monoclinic V2Se9 (C2/c, monoclinic); r2SCAN+rVV10 and PBEsol+U; electronic permittivity 10.0; ionic permittivity 3.25; refractive index 3.17; birefringence 0.797; reflectance below the gap 0.271; electronic polarisability 48.5 Å³ per formula unit
AgInAl4Te8 (C2); HSE06; electronic permittivity 7.49; refractive index 2.74; birefringence 0.018; reflectance below the gap 0.216; electronic polarisability 72.9 Å³ per formula unit
monoclinic ScVO4 (P2/c, monoclinic); HSE06; electronic permittivity 5.42; refractive index 2.33; birefringence 0.175; reflectance below the gap 0.159; electronic polarisability 8.71 Å³ per formula unit
monoclinic Sr2Ag3RuO6 (C2/m, monoclinic); HSE06; electronic permittivity 5.04; refractive index 2.24; birefringence 0.221; reflectance below the gap 0.147; electronic polarisability 27.2 Å³ per formula unit